| compound | symmetry | case | functional | remark | result |
|---|---|---|---|---|---|
| (001) orthorhombic Mo$_{6}$W$_{5}$V surface | Immm | 6.6 Å film | HISS | doubtful: it includes the strain energy of another functional's geometry | surface energy per unit area 3.89 J m⁻² |
| (101) tetragonal GaPt$_{3}$ surface | I4/mcm | 9.0 Å film | rev-vdW-DF2 | doubtful: it includes the strain energy of another functional's geometry | surface energy per unit area 1.80 J m⁻² |
| triclinic Os$_{2}$W$_{3}$Cr$_{3}$S$_{8}$ | P1 | - | r²SCAN+rVV10 | doubtful: it includes the strain energy of another functional's geometry | ΔE$_{f}$ -0.34 eV per atom |
| (10$\bar{1}$0) hexagonal SnCuCa surface | P$\bar{6}$2m | 6.4 Å film | GGA-PBEsol | - | electron work function 2.96 eV |
| trigonal Sn$_{2}$FeSr$_{3}$O$_{9}$ | P$\bar{3}$m1 | - | MS-PBEl | doubtful: it includes the strain energy of another functional's geometry | ΔE$_{f}$ -2.04 eV per atom |
| (0001) rhombohedral Fe surface | R$\bar{3}$m | 3.9 Å film | HSE | - | N(E) within ~0.2 eV of E$_{F}$ 1.009 states/eV per atom |
| hexagonal InCu$_{6}$Ag | P$\bar{6}$m2 | C$_{\mathrm{i}}^{0}$, 24-atom cell | HISS | - | N(E) within ~0.4 eV of E$_{F}$ 0.194 states/eV per atom |
| (001) orthorhombic IrZr surface | Cmcm | 8.6 Å film | HISS | - | calculated band-gap energy 0.00 eV |
| BaCaFeN2 | C2/m | (010) surface, 9.9 Å film | r²SCAN | not the ground state | average nearest-neighbor distance 2.099 angstrom; distance between the top and bottom atomic planes of the slab 7.731 angstrom; minimum interatomic distance 1.814 angstrom |
| (100) tetragonal Rh$_{3}$FeSc$_{4}$ surface | I4/mmm | 8.9 Å film | HSE | doubtful | electron work function 4.12 eV |
| (110) tetragonal RuTa$_{2}$ surface | P4/mmm | 4.5 Å film | r²SCAN+D3(BJ) | - | electron work function 4.52 eV |
| rhombohedral Ti$_{4}$CaO$_{8}$ | R$\bar{3}$m | - | DFT-LDA | - | N(E) within ~0.4 eV of E$_{F}$ 0.574 states/eV per atom |